Simulation summary

1. Al3 As1 P2 (I-4m2), under 3 GPa pressure: WC calculated lowest direct bandgap 1.742 eV
2. B2 Ru2 Zn1 (P4/mbm), at the lattice parameters of MgRu2B2: r2SCAN+SOC average DOS within approximately ±0.2 eV of the Fermi level 0.376 states/eV per atom
3. AsP3O4F4 (P1): HSE06+D3(BJ) (remark: doubtful: it relaxed to a cell whose proportions differ from the given one's by over 8%) calculated bandgap energy 5.25 eV
4. AuCuIn4 (I422): r²SCAN average volume per atom 20.9 Å³/atom